W5Mo4 (C2/m) | DFT (r2SCAN) | volume: 16 Å^3/atom
monoclinic WPdAu₃ (Cm, #8) | DFT (r2SCAN) | mean bond length at the Pd site for 12-fold coordination: 2.853 Å | mean bond length at the Au site for 12-fold coordination: 2.862 Å
tetragonal ScPtAg (P4/nmm, #129), (100)-oriented surface, t_film = 8.7 Å | TM (remark: doubtful) | electronic DOS in a window of about ±0.2 eV centered on the Fermi energy: 0.538 states/eV per atom
Sr2MgAg (Fm-3m), Cd substituting for Mg, 1 in 8 | DFT (r2SCAN) | substitutional energy: -0.8 eV
tetragonal ScCu₅Sn₂ (P4/mmm, #123), neutral Sn vacancy (V_Sn) (12-fold site), 32 atoms/cell | r2SCAN-L | electronic DOS in a window of about ±0.4 eV centered on the Fermi energy: 0.370 states/eV per atom
orthorhombic RuCo₄Ni (Amm2, #38), (110)-oriented surface, t_film = 6.4 Å | DFT-PBEsol | electron work function: 4.7 eV
NiWO4 (P2/c), Pt substituting for Ni, 1 in 4 | PBEsol+DMFT | maximum long-time d-shell magnetic moment in the paramagnetic phase: 1.826 Bohr magnetons | max. instantaneous d moment: 1.883 Bohr magnetons
tetragonal NaAuC₂ (P4/mmm, #123), (110)-oriented surface, t_film = 10.5 Å | hybrid DFT (HSE06) | electron affinity χ: 3.7 eV
orthorhombic Mg₂MnGaN₄ (Pmn2₁, #31), (110)-oriented surface, t_film = 8.5 Å | PET-OMat-S (machine-learned potential) | surface formation energy: 1.2 J/m^2
monoclinic CoNiCu₄ (Cm, #8), (010)-oriented surface, t_film = 3.7 Å | DFT-PBEsol | surface formation energy: 2.2 J/m^2
rhombohedral IrRh₂In₄ (R-3m, #166) | SCAN+rVV10 | calculated band gap: 0.0 eV
monoclinic AuSnAs (C2, #5), (100)-oriented surface, t_film = 13.3 Å | OFR2 (remark: doubtful: it includes the strain energy of another functional's geometry) | surface formation energy: 0.5 J/m^2